Simulation summary

crystal  space group  case  theory  remark  result
unfunctionalized GaN(10-10)  -  ordered monolayer of the alcohol C10H5F17O (R-OH → RO* + H*, R = 1H,1H,2H,2H-perfluorodecyl, H* on a surface anion), surface density 2.03 molecules per nm², 1 in each cell  r2SCAN+rVV10 on rev-vdW-DF2 geometries  this kind of calculation missed its lab check; such changes were mostly too negative  vacuum level shift ΔE<sub>vac</sub> on coating, excluding band bending 0.06 eV
freestanding HfO<sub>2</sub> membrane with (111) faces and 6 cation layers, derived from the polar oIII polymorph (Pca2_1)  -  P ∥ c, 1×2 supercell of area 90 Å², 2 OH⁻/H⁺ adsorbate pairs on the +/− polar faces, 2 Y on Hf sites plus 1 V_O, dopants in the first cation layer at the + face  LDA on r2SCAN+rVV10 geometries  the same calculation in r2SCAN+rVV10 missed its lab check  E<sub>seg</sub> (vs. film center, negative = favorable) -1.643 eV per Y
4H-SiC  P63mc  Be on Si's site next to P on C's site, in its lowest form at each charge  DFT-HSE06  the spin is unsure; not checked against measurements  (0/1+) CTL above the VBM 0.19 eV; rate of change with pressure of E<sub>T</sub> − E<sub>V</sub> for the (+1/0) level 8 meV/GPa; d[E<sub>C</sub> − ε(+1/0)]/dP -6 meV/GPa
initially pristine (10-10) surface of β-Si<sub>3</sub>N<sub>4</sub> in which 1.5 nitrogen atoms per nm² have each been exchanged for 3 Br  -  simulation cell with a 1.32 nm² cross-section parallel to the surface  r2SCAN+rVV10  a rebuilt layer, which a real surface needn't reach  Q<sub>Bader</sub> (mean) of added Br bound to 1 Si -0.71 e; d(Br-Si), mean for added Br bonded to 1 Si 2.190 Å
hydroxylated α-Al2O3(0001), with 15.3 bridging OH per nm²  -  band of the Hf-O stretch of O bonded to two Al and Hf (mixed with the Al-O stretch of O bonded to two Al and Hf; one mode per cell) at the reacting site before the step O-H* + O-HfCl3* → (O)2HfCl2* + HCl (earlier: HfCl4 binds at O-H and loses Cl as HCl), 1.4 nm² cell  r2SCAN+rVV10  -  average length of the bonds undergoing the stretching vibration 1.979 Å; interatomic force constant along the bond axis, from the Cartesian Hessian 14.5 eV/Å²; portion of the band attributable to the stated motion 44 %
hydroxylated hexagonal La2O3(0001), with 10.0 OH per nm²  -  surface O atom (bonded to 2 H and 2 La; donating an H bond to Cl, donating an H bond to O; 0.2 Å above the adsorbate-free surface's top heavy atom) beside intact adsorbed HfCl4, coverage 0.83 per nm²  r2SCAN on r2SCAN+rVV10 geometries  one of several forms of this termination; the surface is metastable, as it has a lower form; a bond of the surface opens  Bader charge on O in the ground state -1.38 e
transition state of the gas-phase protolysis Pt(MeCp)(CH3)2(OH) + H2O → Pt(MeCp)(CH3)(OH)2 + CH4  -  via the spin-singlet route  ωB97X-D3(BJ)  -  length of the forming H–C bond 1.41 Å; BO_Mayer(H–C) of the forming bond 0.46
monoclinic ZrO2  P21/c  La on Zr's site next to N on O's site, in its lowest form at each charge  DFT-HSE06  the supercell may bias an open shell's anisotropy; not checked against measurements  ∂E^f/∂ε<sub>biax</sub>, (001) plane, tensile ε > 0, q = +3, E<sub>F</sub> = VBM -217 meV/%; formation energy change per unit tensile strain under [100] uniaxial stress, q = +3, E<sub>F</sub> at the valence band maximum -116 meV/%
regular Si-Si bond with added OH near the interface of nitrided SiO2 on Si(001)  -  z = 1.2 Å into Si, with z = 0 at interface 1  DFT-r2SCAN  one site in one model; a metastable level in HSE06; a lower structure may be missing; its rebonding leaves an atom further out short of a bond; the defect moves or rebonds away from this site; the same calculation in HSE06 missed its lab check  defect level (0/-1) above E<sub>V</sub> of silicon 0.65 eV
clean Al(111) surface  -  band of the Al-Si stretch of Si bonded to Al and three C (mixed with the motion of the slab's own bonds; 2 modes per cell) at the reacting site before the step SiMe3* → SiMe2* + Me* (earlier: SiMe3(NMe2) dissociates at its bond to NMe2), cell covering 1.1 square nanometres  r2SCAN+rVV10  such values missed their lab check in r2SCAN+rVV10  lowest harmonic normal-mode frequency within the band 352 cm^-1; highest harmonic normal-mode frequency within the band 380 cm^-1
isolated Mn atom on the clean (10-10) surface of wurtzite-phase ZnO  -  -  transition-state theory on r2SCAN+rVV10  this method missed its lab check on barriers; the search for paths was incomplete; the adatom is metastable, as it's lower once it enters or rearranges the surface  per-path rate constant for hopping in the lowest-barrier direction at 25 °C 1.8e+10 s⁻¹; per-path rate constant for hopping in the lowest-barrier direction at 100 °C 5.4e+10 s⁻¹; per-path rate constant for hopping in the lowest-barrier direction at 250 °C 1.9e+11 s⁻¹
α-quartz GeO<sub>2</sub>  P3<sub>1</sub>21, #152  Fe substitutional on Ge  DD-RSH-CAM  this method missed its lab check on levels  classical activation energy for non-radiative electron capture by a centre of charge 0 1.93 eV
wurtzite AlN  P63mc  Au on Al's site, charge 0, spin 1, about C1 symmetry, nucleus: Al with 4 N at 1.87 to 1.90 Å, 3.14 Å from the atom with the most spin  r2SCAN on HSE06 geometries  -  ²⁷Al quadrupolar coupling constant 3.02 MHz; Voronoi atomic spin population ρ 0.001 electrons
NbSi2  P6222  P trapped at a vacancy of Si, P next to 5 Nb and 7 Si  DFT-r2SCAN  -  QTAIM atomic charge q(P) -1.00 e; volume of the P atom's Bader basin 16.5 Å³
hydroxylated anatase TiO<sub>2</sub>(001) surface with a terminal OH density of 4.7 nm⁻²  -  reaction OH* + H2S → SH* + H2O (surface group's replacement), cell cross-section 1.28 nm² parallel to the surface  transition-state theory on ωB97M-V//r2SCAN+rVV10  not checked against measurements; the products lie above the transition state  base-10 logarithm of the rate constant (s⁻¹) at 300 °C, with the adsorbed state as the initial state 5.1; base-10 logarithm of the rate constant (s⁻¹) at 400 °C, with the adsorbed state as the initial state 6.1
gaseous InMe2(OH2)  -  name: aquadimethylindium  G0W0@ωB97X-D3(BJ)//ωB97X-D3(BJ)  not checked against measurements  negative of the energy of occupied level 13 relative to vacuum, counted from the highest, degenerate levels grouped 21.3 eV; negative of the energy of occupied level 14 relative to vacuum, counted from the highest, degenerate levels grouped 23.4 eV; negative of the energy of occupied level 15 relative to vacuum, counted from the highest, degenerate levels grouped 23.4 eV; negative of the energy of occupied level 16 relative to vacuum, counted from the highest, degenerate levels grouped 33.4 eV
C  Fd-3m, #227  substitutional Se, defect charge +1, spin magnetic moment 1 μ<sub>B</sub>  r2SCAN + T-matrix  not checked against measurements; leaves out scattering by the defect's spin or reorientation  lowest resonant phonon-scattering frequency, sharp or broad, from the scattering phase shifts 6.7 THz
a-InGaZnO<sub>4</sub> (6.9 OH/nm²)  -  band of the skeletal bend at N bonded to two C and Si (mixed with the torsion of CH3 bonded to C; skeletal bend at CH2 bonded to C and N; the 3rd highest in wavenumber of 3 such; one mode per cell) at the reacting site before the step O-SiH2(NEt2)* + H2O → O-SiH2(OH)* + HNEt2 (earlier: SiH2(NEt2)2 binds at O-H and loses NEt2 as HNEt2), cell covering 1.2 square nanometres  r2SCAN+rVV10  such values missed their lab check in r2SCAN+rVV10; one small patch, and a learned potential made the glass  harmonic frequency ω 309 cm^-1; harmonic wavenumber ν̃ of the deuterated analogue (D instead of H) 260 cm^-1
α-quartz SiO<sub>2</sub>(10-10) with 7.6 vicinal silanols per nm²  -  Si atom (in SiH3; bonded to 3 H, and to O of the surface) of the adsorbed product of the step O-H* + SiH3(NiPr2) → O-SiH3* + HNiPr2, 0.76 nm⁻² coverage  r2SCAN+rVV10  the product may have lower forms  shortest Si-H bond distance 1.47 Å; longest Si–H bond length 1.48 Å; bond length between adsorbate Si and surface O 1.67 Å; z − z(top heavy atom of the adsorbate-free surface) 1.3 Å
diamond-cubic Ge  Fd-3m, #227  In-N pair (In<sub>Ge</sub>–N<sub>Ge</sub>), N↑ − N↓ equivalent to 0 μB at q = 0 and 1 μB at q = -1  HISS  depends on the cell's size; this method missed its lab check  (1−/0) CTL above the VBM 0.93 eV; (1−/0) CTL below the CBM 0.13 eV
second TS of aqueous Al–N bond scission by the HF/H<sub>3</sub>O⁺ pair in Al(NH<sub>2</sub>)<sub>2</sub>(NH<sub>3</sub>)-NHAl(NH<sub>2</sub>)<sub>2</sub>(NH<sub>3</sub>) (a molecular model of AlN)  -  3 further explicit waters, etchant at 1 mol/L, its parts already together, a path on which the metal first binds the new group; at this point: Al-N breaks  B3LYP-D4/C-PCM  -  internuclear distance of the scissile Al–N bond to the leaving group 3.179 Å; magnitude of the imaginary wavenumber 117 cm^-1
Si0.5Ge0.5(100)-(2×1), with one Cl on each dimer atom  -  etch step (*Si)GeCl3 + *Si-Cl → *Si-*Si + GeCl4(g), where the two that stay were already bonded before the step (GeCl4 leaving, with a neighbour's Cl; once the site has reacted with 2 Cl2), at a site where one Ge atom starts bonded to Cl at 2.17, Cl at 2.17, Cl at 2.17, Si at 2.52 Å, 1.22 nm² cell  RPBE//r2SCAN+rVV10  not checked against measurements; includes the strain of a crowded layer; one random arrangement of the alloy; the atom is taken from another neighbour than the equation's  E<sub>rxn</sub> to the separated products, best site found -2.23 eV
SiH<sub>2</sub>CH<sub>3</sub>(ads) → CH<sub>3</sub>(ads) + SiH<sub>2</sub>(ads) on mixed-terminated (Si/Ti) Ti<sub>5</sub>Si<sub>3</sub>(0001)  -  -  RPBE//rev-vdW-DF2  not checked against measurements; the program warned about an electronic state  reaction energy at infinite separation of the adsorbed species 0.09 eV
the reaction MoO2(acac)2* → MoO2(acac)* + acac* on Mo(321) precovered with 9.0 NH per nm²  -  1.67 nm² cell, acac: acetylacetonate  harmonic transition-state theory on r2SCAN+rVV10//rev-vdW-DF2  the same calculation in rev-vdW-DF2 missed its lab check on clean surfaces' barriers; the barrier may be far too high, as the path may not begin at the reactant's lowest pose; the surface itself rearranges; the layer rearranges into a higher form than its reference, and a lower one may exist; the search may have missed a lower arrangement of the layer; any barrier to entering the layer is left out; only an estimate, as no saddle converged; may be too fast, as any rise to the separated fragments isn't counted  log10(reaction probability per collision from the gas) at 300 °C, site blocking by the layer ignored 0.0
Ta  Im-3m  interstitial P, under 1 bar of P2, if no compound forms  DFT-r2SCAN  not checked against measurements; beyond the dilute limit, so only a formal value  log10 of the phosphorus solubility (atoms per host atom) at 100 °C 6.2; log10 of the phosphorus solubility (atoms per host atom) at 400 °C 1.4; log10 of the phosphorus solubility (atoms per host atom) at 800 °C -0.8
clean amorphous HfO<sub>2</sub>  -  C atom (in C3H9Si; bonded to 3 H and Si; C-Si 1.85 Å; one of 2 alike) of reacted SiMe3Cl (split into C3H9Si (on O) and Cl (on Hf)), 0.84 nm⁻² coverage  PBEsol ΔSCF on r2SCAN+rVV10 geometries  its lab check passed, but had no case like this; one small patch, and a learned potential made the glass; other products may be lower  binding energy E<sub>b</sub> of the carbon 1s level with respect to the vacuum level of the surface without adsorbates (calibrated to one measured line) 289.04 eV
the reaction CH3OH* → CH2OH* + H* on Ru(10-15) precovered with 8.9 CO per nm²  -  1.35 nm² cell  harmonic transition-state theory on RPBE//rev-vdW-DF2  the barrier may be too high, as the path starts above the reactants' lowest state; the layer rearranges into a higher form than its reference, and a lower one may exist; the search may have missed a lower arrangement of the layer; any barrier to entering the layer is left out  log10(reaction probability per collision from the gas) at 300 °C, site blocking by the layer ignored -14.9
HfB<sub>2</sub>  P6/mmm, #191  Fe substitutional on B  optB86b-vdW on r2SCAN geometries  not checked against measurements; may not be converged with the cell's size  dissolution energy of Fe with elemental bulk Fe and B as reference states 3.93 eV
zinc-blende GaP  F-43m, #216  Pd substitutional on Ga  DFT-r2SCAN  this charge state isn't settled  d<sub>min</sub>(Pd–P), q = +1 2.30 Å; Pd off-site displacement, q = +1 0.18 Å; d<sub>min</sub>(Pd–P), q = -1 2.33 Å; Pd off-site displacement, q = -1 0.13 Å
gas-phase oxidative addition of SiH<sub>2</sub>Cl<sub>2</sub> to the iridium complex Ir(hfac)(CO), yielding IrH(SiHCl<sub>2</sub>)(hfac)(CO)  -  hfac: hexafluoroacetylacetonate  ωB97X-D3(BJ)  -  Ir Hirshfeld charge (first reactant) 0.16 e; length of the reacting Si–H bond in the second reactant 1.47 Å; Mayer bond order of the reacting Si-H bond in the second reactant 0.94; Hirshfeld charge of the silicon atom in the second reactant 0.35 e
amorphous Ga-Zn oxide (Ga:Zn = 1:5)  -  O atom (bonded to 1 Ga and 2 Zn; 3.67 Å from the defect) at interstitial H (charge -1; as H on metal; nearest metals Zn at 1.7 Å, Ga at 1.8 Å, Zn at 2.2 Å, Zn at 3.0 Å and Zn at 3.1 Å)  DFT-r2SCAN  such values missed their lab check; a learned potential made the glass; usually not the lowest form at this charge  ¹⁷O quadrupole coupling constant (C_Q) 3.04 MHz; η (EFG) 0.42
cubic GaAs  -  Te-Zn pair (Te<sub>As</sub>–Zn<sub>Ga</sub>), charge 0, atom: As with 1 Zn at 2.41 Å and 3 Ga at 2.43 Å, 2.4 Å from the defect  HSE06 ΔSCF on r2SCAN geometries  such values missed their lab check; one k-point can split like atoms by about 0.3 eV  As 3d binding energy shift with respect to the pristine bulk -0.28 eV